DFT results

- (010)-oriented TlF₃ surface (space group Pnma), 3.5 Å film: DFT (PBEsol) electron affinity 6.98 eV
- BaBi₃ (space group Pm-3m): hybrid DFT (HSE06) calculated band gap 0.00 eV
- Co3NiGe8 (space group C2), neutral Ge vacancy (site 2 of 4), 36-atom cell: DFT (PBEsol) density of states within about 0.4 eV of the Fermi level 0.450 states/eV per atom
- ZrCuGa (space group P-6m2), Hf substitutional on Zr (site 1 of 2), 1 in 12: PET-OMat-S (machine-learned potential) substitution energy 0.15 eV
- BaSrCd₂Hg₂ (space group Imm2): DFT (r2SCAN) density 8.148 g/cm³, mean distance to the nearest neighbour 3.261 Å, lattice constant a 6.092 Å, lattice constant b 6.459 Å, lattice constant c 8.814 Å, mean distance from Hg to its 6 nearest neighbours 3.162 Å
- Mn2AlSi (space group I4/mmm), (100) surface, 5.6 Å film: HISS work function 4.24 eV
- ZrAuGe₂ (space group C2/m): DFT (PBEsol) density of states within about 0.4 eV of the Fermi level 0.438 states/eV per atom
- Sr₃AlO₄F (space group I4/mcm): MN12-SX calculated widest gap near the Fermi level 5.968 eV, calculated gap between filled and empty levels 5.968 eV
- Y4Al2O9 (space group P21/c): MACE-MPA-0+D3(BJ) (machine-learned potential) formation energy -3.62 eV/atom
- MgScAu (space group P-62m), Ag substitutional on Au (next to 3 Mg and 6 Sc), 1 in 9: HISS density of states within about 0.4 eV of the Fermi level 0.625 states/eV per atom
- ZrPt₂S₆ (space group C2/m), isolated sheet, 1 layer: rVV10 cleavage energy 0.43 J/m2
- Cs₃Al₂GaBi₃H₃ (space group R3): DFT (PBEsol) mean electron effective mass 0.03 m_e
- TaNbMoMn (space group P4mm), Fe substitutional on Mn, 1 in 8: DFT (r2SCAN) substitution energy 0.26 eV
- (110)-oriented Rh₂NiSn surface (space group Fm-3m), 4.3 Å film: PBEsol+DMFT largest lasting moment of a d shell in the paramagnet 0.546 μB, largest instantaneous moment of a d shell 1.203 μB, mass enhancement of the quasiparticles 1.851
- K₂NiO₂, (110)-oriented slab, about 11 Å thick, with Mn for the outermost Ni: DFT (PBEsol) work function 2.86 eV
- (110)-oriented K₃BAs₂ surface (space group C2/c), 12.6 Å film: HLE16 electron affinity 1.51 eV
- ZnInAl₁₀ (space group C2/m): MS0 density of states within about 0.4 eV of the Fermi level 0.342 states/eV per atom
- (10-10)-oriented Cs₂LiCrBr₆ surface (space group P-3m1), 12.9 Å film: DFT (PBEsol) electron affinity 3.57 eV
- (110)-oriented HfNbMn₂ surface (space group P4/mmm), 6.5 Å film: DFT (r2SCAN) (remark: doubtful) work function 4.43 eV
- HfZr₆N₇ (space group C2/m), neutral vacancy on the N sublattice (site 2 of 4), 28-atom cell, from the pure elements: hybrid DFT (HSE06) (remark: doubtful: it includes the strain energy of another functional's geometry) formation energy 3.29 eV
- Nb₈Mn₃Fe₅ (space group Pm-3m): DFT (PBEsol) volume 13.9 Å³/atom
- 3R-NbSe2 (space group R3m), Cl substituting for Se (site 1 of 2), 1 in 32: r2SCAN+SOC (remark: doubtful: the cells may differ in a second way, such as a distortion that only some of them made, so their differences needn't come from the stated change) density of states within about 0.4 eV of the Fermi level 0.607 states/eV per atom
- PtCu3 (space group Pm-3m), Nb substituting for Pt, 1 in 8: r2SCAN+rVV10 substitution energy 1.51 eV
- TaW₂Mo₅ (space group I4/mmm): hybrid DFT (HSE06) density of states within about 0.4 eV of the Fermi level 0.373 states/eV per atom